Computed values

r2SCAN gives InGa4As3Bi2 [R3m] an atomic volume of 27.5 Å³ per atom. PET-MAD-S 1.6 (machine-learned potential) gives tetragonal AlCuSSe [P-4] an atomic volume of 19.9 Å³ per atom. SevenNet-0 (machine-learned potential) gives MgSc3O [Pm-3m] an atomic volume of 17.4 Å³ per atom. HSE06 gives triclinic ordered PtSe₀.₁₂₅S₀.₈₇₅ [P1] (-1.6% uniaxial strain along [010]) an atomic volume of 17.2 Å³ per atom. MACE-MPA-0 (machine-learned potential) gives orthorhombic AlMgNO [Pmc2₁] an atomic volume of 11.3 Å³ per atom. PET-OMat-S (machine-learned potential) gives tetragonal Hf₂InMn [P4/mmm] an atomic volume of 18.9 Å³ per atom. GFN1-xTB (tight binding) predicts that tetragonal BGa₂InN₄ [P-4m2] has an atomic volume of 11.6 Å³ per atom. r2SCAN gives orthorhombic CoRhRu₆Sc₈ [Cmmm] (+4.5% uniaxial strain along [010]) an atomic volume of 16.6 Å³ per atom. PET-OMat-S (machine-learned potential) predicts that monoclinic CoPb [C2/m] has an atomic volume of 18.5 Å³ per atom. PET-OMat-S (machine-learned potential) gives orthorhombic Ag₂Cu₃Sn [Amm2] (+1.2% uniaxial strain along [100]) an atomic volume of 15.7 Å³ per atom. HSE06 predicts that monoclinic Al₅As₂GaNP₃ [Pm] has an atomic volume of 19.2 Å³ per atom. PBEsol predicts that NbMoRuCu [F-43m] has an atomic volume of 14.5 Å³ per atom.